Task: estimate the Hartree-Fock result for YSc2In3Se6 [C2/m].
Answer: calculated energy gap 5.26 eV

Q: What does AM05 give for Cs2NaInBr4 [P2/m]?
A: The atomic volume is 39.9 Å³ per atom.

Q: What does r2SCAN give for titanite-type CaGe2O5 [C2/c] (uniaxial [010] strain of -1%)?
A: The a is 6.579 Å, the b is 8.699 Å, the cell parameter along the c axis is 6.907 Å, the crystallographic density Dx is 4.852 g/cm³, the average nearest-neighbor distance ⟨dNN⟩ is 1.834 Å and the minimum first-shell coordination distance d_min of Ge is 1.749 Å.
In experiments on unstrained CaGe2O5 (phase not stated), the density is 4.86 g/cm³.

Q: What does r2SCAN give for SrCu2GeS3Se [P1] (remark: doubtful)?
A: The mean electronic dielectric constant ε∞ is 6.695 and the orientationally averaged refractive index in the long-wavelength limit is 2.587.

Q: What does PBEsol give for La2PdIrGa4 [Amm2]?
A: The ΔEf is -0.74 eV atom⁻¹.

Task: estimate the PBEsol result for W3VSi2C6 [P3m1] (remark: without LO-TO splitting).
Answer: top zone-centre optical mode 769 cm⁻¹

Task: estimate the PBEsol result for ScInW2O8 [P-3m1] (at 8 GPa) (remark: without LO-TO splitting).
Answer: top zone-centre optical mode 1048 cm⁻¹

Q: What does r2SCAN give for BaSrPtGa [R3m] (remark: doubtful)?
A: The phonon resistivity ρph perpendicular to c at T = 300 K is 53.68 micro-ohm cm and the dimensionless electron–phonon coupling λel-ph is 0.544.

Task: estimate the HSE06 result for beta-MoGe2 [I4/mmm] (uniaxial [001] strain of -0.8%).
Answer: min. optical phonon freq. at Γ (imag. as negative) 189.7 cm⁻¹

Q: What does r2SCAN+D3(BJ) give for HfSSe [P-3m1]?
A: The crystallographic density Dx is 6.744 g/cm³, the average nearest-neighbor distance ⟨dNN⟩ is 2.583 Å, the a is 3.689 Å, the cell parameter along the c axis is 12.09 Å and the mean distance between the hafnium site and the 6 closest atoms is 2.604 Å.
Measurements on it find a = 3.682 Å (CdI2 type).

Task: estimate the AM05 result for KRbGeAs2 [Ima2] (remark: doubtful).
Answer: electron effective mass m* 0.17 m_e

Q: What does r2SCAN give for MgCu2HfTe4 [I-42m] (remark: doubtful)?
A: The static εr is 10.8.

Q: What does SevenNet-l3i5 (machine-learned potential) give for In4N2PSb [Cm]?
A: The atomic volume is 22.6 Å³ per atom.

Q: What does r2SCAN give for ScCu4Cd [F-43m] (on the lattice of ScCu4In) (remark: without LO-TO splitting)?
A: The top zone-centre optical mode is 298 cm⁻¹.

Task: estimate the r2SCAN-L result for KLi2F3 [I4/mmm] (fixed RbLi2F3 cell).
Answer: calculated minimum direct band gap 7.516 eV

Task: estimate the Stillinger-Weber (force field) result for Cd7S4Se3 [R3m].
Answer: G_Hill 36.67 GPa, E_VRH 90.79 GPa, c11 108.7 GPa, c12 34.47 GPa, c13 30.10 GPa and c33 113.1 GPa

Task: estimate the B3PW91 result for CdInAsS [R3m] (uniaxial [0001] strain of +1.5%).
Answer: calculated minimum direct band gap 0.980 eV

Q: What does r2SCAN give for Sc2InN3 [Immm] (biaxially strained by -0.8% in the (010) plane)?
A: The energy relative to the unstrained structure is 2.022 meV/atom and the average in-plane stress (tensile positive) is -3.197 GPa.

Q: What does rSCAN give for hcp Ru [P63/mmc]?
A: The near-Fermi-level density of states (DOS, window half-width ≈ 0.2 eV) is 0.770 states/eV per atom and the average vF is 6.772 10⁵ m/s.

Task: estimate the r2SCAN+D3(BJ) result for SbGaTe3 [P21/m].
Answer: calculated energy gap 0.43 eV

Task: estimate the PBEsol result for anti-CdI2-type Ti2O [P-3m1].
Answer: Debye temperature ΘD from the average sound velocity 673.0 K

Task: estimate the PET-OMAD-S (machine-learned potential) result for ordered SiTe1.5S0.5 [C2] (remark: doubtful: it relaxed to a cell whose proportions differ from the given one's by over 8%).
Answer: atomic volume 29.3 Å³ per atom

Q: What does PBEsol give for fluorite CaF2?
A: The average lattice thermal conductivity at 300 K is 9.531 W m-1 K-1 and the isotopically pure lattice thermal conductivity κ_pure at 300 K, averaged over x, y and z is 9.578 W m-1 K-1.
As measured, CaF2 (Fm-3m) has a thermal conductivity of 9.7 W/(m K).

Task: estimate the r2SCAN result for BeMgCd2Te4 [P-42m].
Answer: min. optical phonon freq. at Γ (imag. as negative) 39.01 cm⁻¹, mean electronic dielectric constant ε∞ 6.709, orientationally averaged refractive index in the long-wavelength limit 2.590 and signed birefringence (nε − nω) 0.025